AgBa2GeSi2 [Fmmm, orthorhombic] | r2SCAN | mean net atomic charge of Ba from Bader analysis: 1.25 e | mean net atomic charge of Ag from Bader analysis: -0.50 e | mean net atomic charge of Ge from Bader analysis: -0.86 e | mean net atomic charge of Si from Bader analysis: -0.57 e
ScMgPt5Si2 [P4/mmm] | r2SCAN | spectral width of the indefinite-permittivity range: 0.00 eV | average interband ε₂ between 800 and 2500 nm: 49
La3EuHf4O14 [R-3m] | r2SCAN | europium site moment: 5.98 μ_B
DyMoC2 [Pnma] | r2SCAN | Dy-5d N(EF) per eV per Dy atom: 0.29 | Mo-4d N(EF) per eV per Mo atom: 0.61 | C-2p N(EF) per eV per C atom: 0.20